DFT results

According to r²SCAN, Rb2NiO3 (Cmcm) has a D_calc of 3.92 g cm⁻³ and a cohesive energy of the solid of 3.65 eV/atom.

According to r²SCAN, CuMnO(PO4) (C2/c, No. 15) has a D_calc of 4.38 g cm⁻³, a decomposition energy ΔE_d (compound minus competing phases) of 20 meV atom⁻¹ and a cohesive energy of the solid of 4.99 eV/atom.